PET-MAD-S 1.6 (machine-learned potential) run on W7Re (P-4m2, tetragonal) finished: frequency of the lowest Γ-point optical mode (negative values denote imaginary frequencies) = 96.34 cm^-1
PET-OMAD-S (machine-learned potential) run on NbSSe, isolated sheet finished: frequency of the lowest Γ-point optical mode (negative values denote imaginary frequencies) = 158.2 cm^-1
PW91 run on disodium telluride (Fm-3m, cubic) finished: frequency of the lowest Γ-point optical mode (negative values denote imaginary frequencies) = 132.9 cm^-1, average ε_∞ = 4.276
PET-OMat-S (machine-learned potential) run on CoCuAl6 (P-6m2) finished: frequency of the lowest Γ-point optical mode (negative values denote imaginary frequencies) = -92.24 cm^-1
MACE-MPA-0 (machine-learned potential) run on TaW2Co8Ni (Pmm2) finished: frequency of the lowest Γ-point optical mode (negative values denote imaginary frequencies) = 94.05 cm^-1
PET-OMAD-S (machine-learned potential) run on GaAlNAs (P3m1, trigonal), in the GaAlNP lattice finished: frequency of the lowest Γ-point optical mode (negative values denote imaginary frequencies) = 87.76 cm^-1
LDA run on Ge2Sn (P-3m1, trigonal) finished: frequency of the lowest Γ-point optical mode (negative values denote imaginary frequencies) = 45.57 cm^-1
r²SCAN run on GeSi4C5 (I-4) finished: frequency of the lowest Γ-point optical mode (negative values denote imaginary frequencies) = 287.2 cm^-1, average ε_∞ = 6.755, long-wavelength index of refraction (isotropic average) = 2.599
PET-OMat-S+D3(BJ) (machine-learned potential) run on α-copper indium selenide, +1.5% equibiaxial strain in (001) finished: frequency of the lowest Γ-point optical mode (negative values denote imaginary frequencies) = 48.42 cm^-1
PBE run on WMoS4, sheet, +1% biaxial strain in its plane finished: frequency of the lowest Γ-point optical mode (negative values denote imaginary frequencies) = 138.2 cm^-1
PBEsol run on ScGaN2 (R-3m, rhombohedral) finished: frequency of the lowest Γ-point optical mode (negative values denote imaginary frequencies) = 136.6 cm^-1, average ε_∞ = 8.978
MACE-MPA-0 (machine-learned potential) run on Fe7Pt (Im-3m) finished: frequency of the lowest Γ-point optical mode (negative values denote imaginary frequencies) = 102.1 cm^-1
PET-OMat-S (machine-learned potential) run on Ga2NAs (P-4m2, tetragonal) finished: frequency of the lowest Γ-point optical mode (negative values denote imaginary frequencies) = 106.5 cm^-1
LDA run on Pb2HfTiO6 (P4mm, tetragonal) finished: frequency of the lowest Γ-point optical mode (negative values denote imaginary frequencies) = -50.30 cm^-1, average ε_∞ = 6.841, long-wavelength index of refraction (isotropic average) = 2.615
SevenNet-0 (machine-learned potential) run on CoNi4Si10 (R-3m, rhombohedral) finished: frequency of the lowest Γ-point optical mode (negative values denote imaginary frequencies) = 36.19 cm^-1
r²SCAN run on AgGaTe2 (I-42d) finished: frequency of the lowest Γ-point optical mode (negative values denote imaginary frequencies) = 32.71 cm^-1
MACE-MPA-0+D3(BJ) (machine-learned potential) run on SiCl3 (C2/m, monoclinic), +6.75% shear, axes [010] and [100] finished: frequency of the lowest Γ-point optical mode (negative values denote imaginary frequencies) = 27.31 cm^-1
PET-OMat-S (machine-learned potential) run on Cd2BiCl (R3m) finished: frequency of the lowest Γ-point optical mode (negative values denote imaginary frequencies) = -35.80 cm^-1
PBEsol run on In3P2Sb (P3m1, trigonal) finished: frequency of the lowest Γ-point optical mode (negative values denote imaginary frequencies) = 32.16 cm^-1
MACE-MPA-0 (machine-learned potential) run on BaNi2PAs (P4mm, tetragonal) finished: frequency of the lowest Γ-point optical mode (negative values denote imaginary frequencies) = 94.68 cm^-1
PBEsol run on Li2Ag2SeTe (P4mm, tetragonal) finished: frequency of the lowest Γ-point optical mode (negative values denote imaginary frequencies) = 57.57 cm^-1
CHGNet 0.3.0 (machine-learned potential) run on niobium monoarsenide (I4_1md, tetragonal), (001) biaxial strain, ε_∥ = +2.4%, ε_⊥ = 0 finished: frequency of the lowest Γ-point optical mode (negative values denote imaginary frequencies) = 64.56 cm^-1
PET-OMat-S (machine-learned potential) run on GaSnTe2 (P4/mmm, tetragonal) finished: frequency of the lowest Γ-point optical mode (negative values denote imaginary frequencies) = 37.22 cm^-1
PBEsol run on RhCuAl2 (P2/m, monoclinic) finished: frequency of the lowest Γ-point optical mode (negative values denote imaginary frequencies) = 121.5 cm^-1